ScSbSeTe2 (space group R3m), two-dimensional (2D) nanosheet, 1L
functional: PBE+D3(BJ)
formation enthalpy: -0.67 eV per atom

Cs3CuAu2Zr3N6 (space group C222)
functional: PBE
formation enthalpy: -0.37 eV per atom

BaSrPb2O6 (space group Imm2)
functional: SevenNet-0 (machine-learned potential)
formation enthalpy: -1.75 eV per atom

Zr2CN (space group P4/mmm)
functional: AM05
remark: doubtful: it includes the strain energy of another functional's geometry
formation enthalpy: -1.55 eV per atom

Hf2Sn2S5Se2Te (space group P1)
functional: PET-MAD-S 1.6 (machine-learned potential)
formation enthalpy: -1.00 eV per atom

cadmium pyrovanadate (space group C2/m)
functional: r2SCAN
remark: doubtful: it includes the strain energy of another functional's geometry
formation enthalpy: -2.16 eV per atom

MoWTe4 (space group C2/m)
functional: rev-vdW-DF2
formation enthalpy: -0.16 eV per atom

Mo2S3Se (space group Pm), sheet, 1 layer
functional: LDA
remark: doubtful: it includes the strain energy of another functional's geometry
formation enthalpy: -0.96 eV per atom